Computed values

compound  system  functional  remark  result
amorphous In-Ga-Zn oxide (In:Ga:Zn = 2:1:3)  O atom (bonded to 2 In and 2 Zn; 3.29 Å from the defect) at interstitial H (charge +1; as a hydroxyl; nearest metals Zn at 2.3 Å, Zn at 2.5 Å, Zn at 2.5 Å, Zn at 2.6 Å and Ga at 2.8 Å)  LAK on r2SCAN geometries  such values missed their lab check; a learned potential made the glass  ¹⁷O NMR quadrupolar coupling parameter C_Q -2.48 MHz
gaseous Cu(MeCp)2⁺  triplet, cation of: bis(methylcyclopentadienyl)copper  ωB97X-D3(BJ)  a ground state's spin is unsure  Hirshfeld charge of the copper atom 0.59 e; Hirshfeld charge on each methylcyclopentadienyl ligand 0.20 e; Hirshfeld spin population on the Cu atom 0.51; Hirshfeld spin population on each methylcyclopentadienyl ligand 0.75